First-principles data

compound  symmetry  system  functional  remark  bond length d of the most stretched Ru–Ru pair at a tensile strain of 7.5% [angstrom]  bond length d of the most stretched Ru–Ru pair at a tensile strain of 10% [angstrom]  bond length d of the most stretched Ru–Ru pair at a tensile strain of 12.5% [angstrom]  bond length d of the most stretched Ru–Ru pair at a tensile strain of 15% [angstrom]  bond length d of the most stretched Ru–Ru pair at a tensile strain of 17.5% [angstrom]  bond length d of the most stretched Ru–Ru pair at a tensile strain of 20% [angstrom]
cubic Ru  Fm-3m  under a constant hydrostatic tension of 2 GPa, in tension along [100], other stresses relaxed, stress and strain counted from the hydrostatic state  r2SCAN meta-GGA  past the first instability in r2SCAN  2.758  2.786  2.816  2.847  2.878  2.909